Task: estimate the WC result for Mg2SeTe (R3m, #160) (remark: doubtful: it includes the strain energy of another functional's geometry).
Answer: relative energy E_rel (reference: P3m1 structure) 4.71 meV per atom

Task: estimate the MS0 result for ZnHfN2 (I-42d).
Answer: relative energy E_rel (reference: P3m1 structure) 61.18 meV per atom

Q: What does PET-OMAD-S (machine-learned potential) give for CuPt-ordered As2GaIn?
A: The relative energy E_rel (reference: P3m1 structure) is -2.76 meV per atom.